Calculated properties

Crystal	Case	Theory	Result
transition state of the gas-phase ligand metathesis of WO(CH₃)₃Cl with Al(CH₃)₃ yielding WO(CH₃)₄ and Al(CH₃)₂Cl	on the singlet potential energy surface	ωB97X-D3(BJ)	W-Cl distance (breaking bond) 2.38 Å; W-Cl Mayer bond order (breaking bond) 0.94; Al-C distance (breaking bond) 3.06 Å; Al-C Mayer bond order (breaking bond) 0.08; W-C distance (forming bond) 2.17 Å; W-C Mayer bond order (forming bond) 1.02
reaction intermediate of WH(O)₂Cl + BH₃ → WH₂(O)₂ + BH₂Cl (ligand exchange, gas phase)	spin multiplicity 1, containing both the breaking and the forming bonds	ωB97X-D3(BJ)	W-Cl distance (bond that the reaction breaks) 2.43 Å; W-Cl Mayer bond order (bond that the reaction breaks) 0.59; B-H distance (bond that the reaction breaks) 1.24 Å; B-H Mayer bond order (bond that the reaction breaks) 0.78; W-H distance (bond that the reaction forms) 2.19 Å; W-H Mayer bond order (bond that the reaction forms) 0.17